Calculated properties

Sc$_{4}$Pd$_{2}$NiZn in R-3m, Ag at the Zn position, on 1 of 4 sublattice sites by r2SCAN → substitutional energy 0.26 eV
NiAs-type AlP in P63/mmc, Si substituting for P, 1 in 24 by optB86b-vdW (remark: doubtful: it includes the strain energy of another functional's geometry) → substitutional energy 1.85 eV